crystal & symmetry & system & method & remark & average outward displacement of the defect's nearest neighbors [Å] & greatest distance moved by any host atom [Å] \\
\hline
BeZnSe₂ & Pmc2₁, orthorhombic & neutral antisite Zn on the Be sublattice (Zn_Be), simulation box of 32 atoms & DFT-HSE06 & - & 0.177 & 0.183 \\
Sr₂RuCoSi₂ & P4̄m2, tetragonal & neutral vacant Sr site (Va_Sr), simulation box of 24 atoms & DFT-r2SCAN & - & -0.002 & 0.042 \\
ScNi8Au3 & R3m & neutral Au vacancy (next to 1 Au, 12 Ni and 3 Sc), 36-atom cell & DFT-r2SCAN & - & -0.030 & 0.206 \\
Ru₄Al₃B₂ & P4/mmm, tetragonal & neutral vacant Al site (Va_Al) (next to 8 Ru), simulation box of 36 atoms & DFT-r2SCAN & - & -0.026 & 0.062 \\
Ga₇AlSe₆S₂ & P3m1, trigonal & neutral vacant Se site (Va_Se) (site 6 of 6), simulation box of 48 atoms & r2SCAN+D3(BJ) & - & -0.336 & 0.341 \\
ScHfZr₆ & Amm2, orthorhombic & neutral antisite Hf on the Sc sublattice (Hf_Sc), simulation box of 32 atoms & DFT-r2SCAN & - & -0.012 & 0.018 \\
Ba₃Ti₄O₉ & R3̄m, rhombohedral & neutral vacant Ti site (Va_Ti) (site 2 of 2), simulation box of 32 atoms & DFT-r2SCAN & - & 0.190 & 0.242 \\
BaTeSe & Imm2, orthorhombic & neutral antisite Se on the Te sublattice (Se_Te) (4-fold site), simulation box of 36 atoms & DFT-r2SCAN & - & -0.085 & 0.114 \\
ZrTi₄Fe₅ & P4/mmm, tetragonal & neutral vacant Ti site (Va_Ti) (site 1 of 2), simulation box of 40 atoms & DFT-r2SCAN & - & 0.038 & 0.200 \\
Ba₂SeTe & P4/mmm, tetragonal & neutral vacant Ba site (Va_Ba) (next to 4 Se and 2 Te), simulation box of 32 atoms & DFT-r2SCAN & - & 0.142 & 0.237 \\
Sc₄Ni₅Zn & P4/mmm, tetragonal & neutral vacant Zn site (Va_Zn), simulation box of 40 atoms & DFT-r2SCAN & - & -0.007 & 0.212 \\
AlB2N3 & Pm & neutral Al vacancy (site 2 of 2), 48-atom cell & DFT-r2SCAN & - & 0.149 & 0.591 \\
TiNiSi₄ & C2/m, monoclinic & neutral antisite Ni on the Ti sublattice (Ni_Ti), simulation box of 36 atoms & DFT-r2SCAN & - & -0.039 & 0.175 \\
BaCa₂P₂ & P3̄m1, trigonal & neutral vacant P site (Va_P), simulation box of 45 atoms & DFT-r2SCAN & - & 0.024 & 0.218 \\
Mn₃FePt₂Ni₆ & Pmm2, orthorhombic & neutral antisite Mn on the Ni sublattice (Mn_Ni) (site 3 of 3), simulation box of 24 atoms & DFT-PBEsol & doubtful & 0.004 & 0.028 \\
AlB5P4As2 & P3m1 & neutral As vacancy (3-fold site), 36-atom cell & DFT-r2SCAN & - & 0.053 & 2.667 \\